First-principles data

We ran r2SCAN linear response on CuCo2FeS4 (C2) and found that its magnon bandwidth by linear response is 154 meV, its Curie-Weiss temperature by linear response is -1003 K, its magnon speed by linear response is 40.9 km/s and its mean-field Néel temperature by linear response is 917 K.
We ran r2SCAN+rVV10 on monoclinic La$_{2}$Cu$_{4}$O$_{7}$ (C2/m) and found that its energy of formation is -1.82 eV/atom.
When orthorhombic manganese monofluoride (Pnma) is calculated with DFT-PBE, the calculated band gap is 0.57 eV.
We ran r2SCAN+rVV10 on RbNa4Br5 (I-4) and found that its energy of formation is -1.70 eV/atom.
When CaMnO3 (orthorhombic perovskite, Pnma) is measured, the ordered moment is 2.75 μB (for Mn). When rhombohedral calcium manganite (R$\bar{3}$c) is calculated with r2SCAN+U, the largest atomic moment is 2.52 μB, the magnetisation is 0.00 T and the lead of parallel spins over the best other order is -33 meV per magnetic atom.
When monoclinic rubidium ozonide (P2$_{1}$/c) is calculated with DFT-r2SCAN, the volume is 17.7 Å³/atom.
When CsThI2Cl3 (Imma) is calculated with DFT-r2SCAN, the density is 3.66 g/cm³, the energy above competing phases is 65 meV/atom and the cohesive energy is 3.94 eV/atom.
We ran DFT-r2SCAN on tetragonal Pr$_{3}$Ta$_{2}$N$_{6}$ (I4/mmm) and found that its energy of formation is -1.57 eV/atom.
When orthorhombic CsNaSnSe$_{3}$ (Cmcm) (gap: HSE06, wavelength: 589, thickness: 500) is calculated with r2SCAN+rVV10 with independent particles and HSE06's gap, the electronic permittivity by independent particles is 4.99.
When tetragonal LuZr$_{5}$CdIn (P4/mmm) is calculated with r2SCAN+rVV10, the density is 7.92 g/cm³, the energy above competing phases is 54 meV/atom, the cohesive energy is 4.99 eV/atom and the states at Fermi level is 0.89 per eV per atom.
We ran DFT-r2SCAN on orthorhombic HfP$_{2}$S$_{6}$ (Fdd2) and found that its net moment is 0.00 μB/atom.
When Cs2LiNiF6 (C2/m) is calculated with r2SCAN+U, the volume is 16.6 Å³/atom.
When tetragonal Mn$_{4}$AuZn (P4/mmm) is calculated with DFT-r2SCAN, the volume is 15.0 Å³/atom.
When orthorhombic KCr$_{3}$O$_{4}$ (Pmmm) is calculated with r2SCAN+U, the density is 4.20 g/cm³, the energy above competing phases is 291 meV/atom and the states at Fermi level is 0.36 per eV per atom.
We ran DFT-r2SCAN on RaGe3 (P63/mmc) and found that its density is 6.65 g/cm³, its energy above competing phases is 97 meV/atom, its cohesive energy is 3.59 eV/atom and its states at Fermi level is 0.28 per eV per atom.
We ran r2SCAN+rVV10 on triclinic Bi$_{2}$Sc$_{2}$Hf$_{3}$S$_{12}$ (P1) and found that its calculated band gap is 1.57 eV.